Computed values

Q: What does HISS give for low-density amorphous InGaZnO4 (5.53 g/cm³) containing one interstitial H2 molecule (remark: a learned potential made the glass; not checked against measurements)?
A: The σ of the lowest single-hop migration energy E_m of H2 over void-adjacent sites (q = 0) is 0.30 eV and the standard deviation over void-adjacent sites of the lowest single-step barrier for H2 dissociation into a metal-bound H and a hydroxyl in charge state 0 is 0.23 eV.